DFT results

Mo-W-Al compound Mo$_2$WAl (P4/mmm, No. 123) | PET-MAD-S 1.6 (machine-learned potential) | lowest ω$_{opt}$(Γ) (< 0 if imaginary): 140.5 cm^-1
PbS$_5$SeZn$_5$ (P3m1, No. 156) | DFT (PBEsol) | lowest ω$_{opt}$(Γ) (< 0 if imaginary): -27.61 cm^-1 | mean high-frequency relative permittivity: 6.911 | orientationally averaged refractive index in the long-wavelength limit: 2.629
Ga$_2$SSe (R3m, No. 160), under biaxial strain of +1% in the (0001) plane | PET-OMat-S+D3(BJ) (machine-learned potential) | lowest ω$_{opt}$(Γ) (< 0 if imaginary): 56.17 cm^-1
Cs2HfCl4Br2 (C2/m) | PET-OMat-S (machine-learned potential) | lowest ω$_{opt}$(Γ) (< 0 if imaginary): 27.81 cm^-1
Au-In-Sn compound AuInSn (R3m, No. 160) | SevenNet-0 (machine-learned potential) | lowest ω$_{opt}$(Γ) (< 0 if imaginary): 60.32 cm^-1
GaIn$_4$P$_4$Sb (Imm2, No. 44) | GAM | lowest ω$_{opt}$(Γ) (< 0 if imaginary): 39.49 cm^-1
CdMg$_3$SeTe$_4$Zn (Cm, No. 8) | DFT (PBEsol) | lowest ω$_{opt}$(Γ) (< 0 if imaginary): 31.06 cm^-1
Fe-Pt-Ni compound Fe$_4$Pt$_5$Ni (P4/mmm, No. 123) | PET-OMat-S (machine-learned potential) | lowest ω$_{opt}$(Γ) (< 0 if imaginary): 43.56 cm^-1
Mn5In (Cmmm) | PET-OMat-S (machine-learned potential) | lowest ω$_{opt}$(Γ) (< 0 if imaginary): 130.7 cm^-1
YAg2Pb2 (I4/mmm) | DFT (PBEsol) | lowest ω$_{opt}$(Γ) (< 0 if imaginary): 21.04 cm^-1
Pd-Pt-Ti compound PdPtTi$_2$ (Pm, No. 6) | MACE-MPA-0 (machine-learned potential) (remark: doubtful) | lowest ω$_{opt}$(Γ) (< 0 if imaginary): 73.76 cm^-1
K2UO4 (I4/mmm) | r2SCAN meta-GGA | lowest ω$_{opt}$(Γ) (< 0 if imaginary): 100.0 cm^-1 | mean high-frequency relative permittivity: 3.562 | orientationally averaged refractive index in the long-wavelength limit: 1.887 | optical birefringence (extraordinary minus ordinary): -0.246
V6RuCo (Pm-3) | PET-OMat-S (machine-learned potential) | lowest ω$_{opt}$(Γ) (< 0 if imaginary): 164.7 cm^-1
Nb2MoAl (Fm-3m) | HSE06 hybrid DFT | lowest ω$_{opt}$(Γ) (< 0 if imaginary): 97.64 cm^-1
Ta-Co-Al compound TaCo$_5$Al$_4$ (P4/mmm, No. 123) | PET-OMat-S (machine-learned potential) | lowest ω$_{opt}$(Γ) (< 0 if imaginary): 79.60 cm^-1
C$_{18}$H$_{10}$F$_3$NO$_6$S$_4$ (P$\bar{1}$, No. 2), 2 GPa | r²SCAN+D3(BJ) (remark: doubtful: the cell isn't fully relaxed) | lowest ω$_{opt}$(Γ) (< 0 if imaginary): 20.39 cm^-1
Ce$_2$GaAl$_4$Si (cerium gallium aluminum silicide) (Amm2, No. 38) | SevenNet-l3i5 (machine-learned potential) (remark: doubtful: it relaxed to a cell whose proportions differ from the given one's by over 8%) | lowest ω$_{opt}$(Γ) (< 0 if imaginary): 80.90 cm^-1
Mn-Nb-Zn compound MnNbZn$_6$ (P4/mmm, No. 123) | HSE06 hybrid DFT | lowest ω$_{opt}$(Γ) (< 0 if imaginary): 111.8 cm^-1
Ba$_2$UAg$_2$S$_5$ (barium uranium silver sulfide) (C2/m, No. 12) | PET-OMat-S+D3(BJ) (machine-learned potential) | lowest ω$_{opt}$(Γ) (< 0 if imaginary): 44.44 cm^-1
Ba2PdNiSb2 (P-6m2) | DFT (PBEsol) | lowest ω$_{opt}$(Γ) (< 0 if imaginary): 49.71 cm^-1
La3Rh2NiSn3 (P-62m) | MACE-MPA-0 (machine-learned potential) | lowest ω$_{opt}$(Γ) (< 0 if imaginary): 72.94 cm^-1
Fe-Ni compound Fe$_7$Ni$_9$ (I4/mmm, No. 139) | EAM (force field) (remark: not the ground state; doubtful: it relaxed to a cell whose proportions differ from the given one's by over 8%) | lowest ω$_{opt}$(Γ) (< 0 if imaginary): 90.92 cm^-1
CuSbTe (Pmn2$_1$, No. 31) | MACE-MPA-0 (machine-learned potential) | lowest ω$_{opt}$(Γ) (< 0 if imaginary): 45.67 cm^-1
Ag-Cu-Al compound AgCu$_3$Al$_6$ (P3m1, No. 156) | DFT (PBEsol) | lowest ω$_{opt}$(Γ) (< 0 if imaginary): 69.12 cm^-1